| compound | space group | theory | result |
|---|---|---|---|
| HfNb2Mo2 | Cmcm | r2SCAN meta-GGA | reflectance (450 nm) 53 %; reflectance (550 nm) 57 %; reflectance (633 nm) 60 %; reflectance (650 nm) 60 % |
| La(SeO₄)F | #12 | r2SCAN + spin-orbit coupling | valence spin splitting 0.00 meV; valence spin splitting coefficient α 0.00 eV Å; conduction spin splitting 0.00 meV; conduction spin splitting coefficient α 0.00 eV Å |
| La₂(C₃H₂O₆)₃·6H₂O | #155 | r2SCAN+rVV10 | bulk over shear modulus 3.03; longitudinal sound speed 4.89 km/s; transverse sound speed 2.34 km/s; mean sound speed 2.63 km/s; Debye temperature 354 K; minimum lattice thermal conductivity 1.1 W/(m K) |
| Y₂ZnMnO₆ | #14 | r2SCAN+U | hole mass (along b) 5.1 m_e; hole mass (at 20° from the normal to the bc plane) 5.5 m_e; hole mass (along [10−1]) 7.8 m_e |
| SrCaCuSb₂ | #36 | r2SCAN+rVV10 | elastic constant (C44) 11.6 GPa; elastic constant (C55) 27.2 GPa; elastic constant (C66) 40.4 GPa |
| YRhAgAu | Pmmm | r2SCAN meta-GGA | electrons per atom (filled shells, Au 5d) 9.6; band centre from the Fermi level (filled shells, Au 5d) -5.28 eV |
| Y2Cu2Ga3 | Cmcm | r2SCAN meta-GGA | energy of formation -0.6 eV/atom |
| Nb₂IrSi₂ | #12 | r2SCAN meta-GGA | elastic constant (C46) -0.7 GPa |
| Au₇Ga₃Sn | #12 | r2SCAN meta-GGA | absorption of a small sphere in water (400 to 700 nm) 12 μm²/μm³; absorption of a small sphere in water (700 to 1350 nm) 3.7 μm²/μm³ |
| CsErCdTe₃ | #63 | r2SCAN+rVV10 | electrons per atom (filled shells, Cs 5p) 6.0; band centre from the valence band top (filled shells, Cs 5p) -8.59 eV; electrons per atom (filled shells, Er 5d) 1.9; electrons per atom (filled shells, Cd 4d) 10; band centre from the valence band top (filled shells, Cd 4d) -8.58 eV; electrons per atom (filled shells, Te 5s) 1.8 |
| Zr2Ti4Ga3C3 | C2/c | r2SCAN meta-GGA | electrons per atom (filled shells, Zr 4d) 2.9; band centre from the Fermi level (filled shells, Zr 4d) -2.65 eV; electrons per atom (filled shells, Ti 3d) 2.8; band centre from the Fermi level (filled shells, Ti 3d) -2.40 eV; electrons per atom (filled shells, Ga 4s) 1.1; band centre from the Fermi level (filled shells, Ga 4s) -6.53 eV |
| La8GeP5 | I-4 | r2SCAN+rVV10 | plasma frequency 1.96 eV; rms Fermi velocity 2.02 ×10⁵ m/s; resistivity times mean free path 27.7 ×10⁻¹⁶ Ω m²; lowest plasma frequency 1.94 eV; highest plasma frequency 1.99 eV; resistivity times mean free path along best axis 27.6 ×10⁻¹⁶ Ω m² |